Q: What does HSE06 on r2SCAN geometries give for a Zn atom (bonded to 5 O; 3.20 Å from the defect) at an O vacancy holding one H (charge -1; as H on metal; the missing O was bonded to 2 In and 1 Zn; nearest metals In at 1.8 Å, In at 1.9 Å, Zn at 2.2 Å, Ga at 2.8 Å and Ga at 3.0 Å) in InGaZnO4 in the amorphous phase (remark: such values missed their lab check; a learned potential made the glass; the structure isn't a minimum in HSE06; it may ionize in a larger cell; metals trap two of the electrons, and in HSE06 such forms are almost never as stable as charge +1)?
A: The C_Q(⁶⁷Zn) is 24.9 MHz.

Task: estimate the HSE06 on r2SCAN geometries result for a Zn atom (bonded to 4 O; 3.79 Å from the defect) at interstitial H (charge -1; as H on metal; nearest metals Zn at 1.7 Å, Zn at 1.7 Å, Zn at 1.7 Å, Zn at 3.3 Å and Zn at 3.4 Å) in amorphous indium zinc oxide with an atomic In:Zn ratio of 1:5 (remark: such values missed their lab check; a learned potential made the glass; usually not the lowest form at this charge).
Answer: C_Q(⁶⁷Zn) 22.3 MHz

Q: What does HSE06 on r2SCAN geometries give for a Zn atom (bonded to 3 O and 1 H; to 4 O without the defect; 1.88 Å from the defect) at interstitial H (charge -1; as H on metal; nearest metals Zn at 1.6 Å, Zn at 1.9 Å, In at 2.2 Å, Zn at 3.0 Å and In at 3.4 Å) in amorphous indium zinc oxide with an atomic In:Zn ratio of 1:2 (remark: such values missed their lab check; a learned potential made the glass; usually not the lowest form at this charge)?
A: The C_Q(⁶⁷Zn) is 30.6 MHz.

Q: What does r2SCAN give for a Zn atom (bonded to 3 O; to 4 O without the defect; 2.51 Å from the defect) at an O vacancy holding one H (charge -1; as H on metal; the missing O was bonded to 1 In and 3 Zn; nearest metals Zn at 1.7 Å, In at 1.8 Å, Zn at 2.2 Å, Zn at 2.5 Å and Zn at 3.5 Å) in amorphous In-Ga-Zn-O (In:Ga:Zn = 1:1:2) (remark: such values missed their lab check; a learned potential made the glass; it may ionize in a larger cell; metals trap two of the electrons, and in HSE06 such forms are almost never as stable as charge +1)?
A: The C_Q(⁶⁷Zn) is 47.6 MHz and the electric field gradient asymmetry parameter is 0.38.

Q: What does HSE06 on r2SCAN geometries give for a Zn atom (bonded to 4 O at 1.91 to 2.30 Å) in amorphous In-Zn oxide (In:Zn = 1:1) (defect-free, quenched sample 5) (remark: such values missed their lab check; a learned potential made the glass)?
A: The C_Q(⁶⁷Zn) is 37.0 MHz.

Task: estimate the LAK on r2SCAN geometries result for a Zn atom (bonded to 4 O; 2.83 Å from the defect) at an O vacancy (charge 0; the missing O was bonded to 1 In and 2 Zn; nearest metals In at 1.3 Å, Zn at 1.7 Å, Zn at 2.7 Å, Zn at 2.8 Å and Zn at 3.2 Å) in amorphous In-Ga-Zn oxide (In:Ga:Zn = 5:1:6) (remark: such values missed their lab check; a learned potential made the glass; includes a lasting rearrangement of the glass).
Answer: C_Q(⁶⁷Zn) 24.5 MHz

Q: What does HSE06 on r2SCAN geometries give for a Zn atom (bonded to 4 O; 2.99 Å from the defect) at interstitial H (charge +1; as a hydroxyl; nearest metals Ga at 2.3 Å, Zn at 2.4 Å, Ga at 2.5 Å, Ga at 2.5 Å and Zn at 2.6 Å) in amorphous gallium zinc oxide with an atomic Ga:Zn ratio of 2:1 (remark: such values missed their lab check; a learned potential made the glass)?
A: The C_Q(⁶⁷Zn) is -31.1 MHz.

Q: What does r2SCAN give for a Zn atom (bonded to 4 O at 1.90 to 2.05 Å) (the higher in coupling of 2 such) in amorphous indium zinc oxide with an atomic In:Zn ratio of 1:3 (quenched sample no. 6, free of defects) (remark: such values missed their lab check; a learned potential made the glass)?
A: The C_Q(⁶⁷Zn) is 21.5 MHz and the electric field gradient asymmetry parameter is 0.87.

Task: estimate the HSE06 on r2SCAN geometries result for a Zn atom (bonded to 4 O at 1.92 to 2.04 Å) in amorphous In-Ga-Zn-O (In:Ga:Zn = 2:1:2) (quenched sample no. 7, free of defects) (remark: such values missed their lab check; a learned potential made the glass).
Answer: C_Q(⁶⁷Zn) -7.2 MHz

Task: estimate the r2SCAN result for a Zn atom (bonded to 3 O; 3.65 Å from the defect) at an O vacancy (charge +2; the missing O was bonded to 2 Ga and 1 Zn; nearest metals Ga at 1.4 Å, Zn at 2.2 Å, Ga at 2.5 Å, Zn at 2.7 Å and Zn at 2.8 Å) in amorphous In-Ga-Zn-O (In:Ga:Zn = 2:1:3) (remark: such values missed their lab check; a learned potential made the glass; includes a lasting rearrangement of the glass).
Answer: C_Q(⁶⁷Zn) 53.7 MHz and electric field gradient asymmetry parameter 0.37

Task: estimate the r2SCAN result for a Zn atom (bonded to 4 O; 3.61 Å from the defect) at an O vacancy with one H 2.5 Å away (charge -1; as H on metal; the missing O was bonded to 1 Ga and 3 Zn; the metals nearest to the vacant site are Ga at 1.6 Å, Zn at 1.6 Å, Zn at 1.7 Å, Zn at 2.5 Å and Ga at 3.2 Å) in amorphous gallium zinc oxide with an atomic Ga:Zn ratio of 1:5 (remark: such values missed their lab check; a learned potential made the glass; metals trap two of the electrons, and in HSE06 such forms are almost never as stable as charge +1).
Answer: C_Q(⁶⁷Zn) -22.1 MHz and electric field gradient asymmetry parameter 0.88

Task: estimate the r2SCAN result for a Zn atom (bonded to 4 O; 2.51 Å from the defect) at interstitial H (charge -1; as a hydroxyl; nearest metals Zn at 2.4 Å, Zn at 2.5 Å, Ga at 2.6 Å, Zn at 2.7 Å and Ga at 2.9 Å) in amorphous gallium zinc oxide with an atomic Ga:Zn ratio of 1:1 (remark: such values missed their lab check; a learned potential made the glass; metals trap two of the electrons).
Answer: C_Q(⁶⁷Zn) 24.3 MHz and electric field gradient asymmetry parameter 0.29

Task: estimate the HSE06 on r2SCAN geometries result for a Zn atom (bonded to 4 O; to 5 O without the defect; 3.51 Å from the defect) at an O vacancy with one H 4.2 Å away (charge -1; as H on metal; the missing O was bonded to 1 Ga and 3 Zn; the metals nearest to the vacant site are Zn at 1.4 Å, Zn at 1.4 Å, Zn at 1.6 Å, Zn at 3.4 Å and Zn at 3.4 Å) in amorphous In-Ga-Zn-O (In:Ga:Zn = 1:3:6) (remark: such values missed their lab check; a learned potential made the glass; metals trap two of the electrons, and in HSE06 such forms are almost never as stable as charge +1).
Answer: C_Q(⁶⁷Zn) -27.4 MHz

Q: What does HSE06 on r2SCAN geometries give for a Zn atom (bonded to 4 O at 1.94 to 2.05 Å) in amorphous gallium zinc oxide with an atomic Ga:Zn ratio of 1:2 (quenched sample no. 7, free of defects) (remark: such values missed their lab check; a learned potential made the glass)?
A: The C_Q(⁶⁷Zn) is -17.2 MHz.

Q: What does HSE06 on r2SCAN geometries give for a Zn atom (bonded to 5 O at 1.92 to 2.23 Å) in amorphous In-Ga-Zn oxide (In:Ga:Zn = 2:3:1) (defect-free, quenched sample 5) (remark: such values missed their lab check; a learned potential made the glass)?
A: The C_Q(⁶⁷Zn) is 22.1 MHz.

Q: What does r2SCAN give for a Zn atom (bonded to 4 O; 3.48 Å from the defect) at an O vacancy (charge 0; the missing O was bonded to 1 In and 2 Zn; nearest metals Zn at 1.6 Å, Zn at 1.7 Å, In at 1.8 Å, Zn at 2.8 Å and In at 3.0 Å) in amorphous In-Ga-Zn-O (In:Ga:Zn = 1:1:4) (remark: such values missed their lab check; a learned potential made the glass)?
A: The C_Q(⁶⁷Zn) is 14.9 MHz and the electric field gradient asymmetry parameter is 0.50.

Q: What does r2SCAN give for a Zn atom (bonded to 4 O at 1.92 to 1.97 Å) in amorphous In-Ga-Zn oxide (In:Ga:Zn = 3:1:1) (defect-free, quenched sample 5) (remark: such values missed their lab check; a learned potential made the glass; the sign means little, as η is near 1)?
A: The C_Q(⁶⁷Zn) is 7.8 MHz and the electric field gradient asymmetry parameter is 0.99.

Q: What does r2SCAN give for a Zn atom (bonded to 4 O; 2.64 Å from the defect) at two interstitial H from a split H2 (charge 0; as one H on metal and a hydroxyl; the metals nearest to either H are Zn at 1.6 Å, Zn at 2.4 Å, In at 2.5 Å, Zn at 2.6 Å and In at 2.7 Å) in amorphous In-Zn oxide (In:Zn = 2:1) (remark: such values missed their lab check; a learned potential made the glass)?
A: The C_Q(⁶⁷Zn) is 41.6 MHz and the electric field gradient asymmetry parameter is 0.74.